First-principles data

Ta₅Si₃As in P1̄ by r2SCAN+rVV10 -> net moment 0.00 μB/atom
Cu2ScGeS4 in Cm by r²SCAN -> net moment 0.00 μB/atom
LaI2 in P-3m1 by r2SCAN+rVV10 (remark: the magnetic order is undecided) -> net moment 0.03 μB/atom
ErAsSe in Pnma by r²SCAN (remark: 4f moments left out) -> net moment 0.00 μB/atom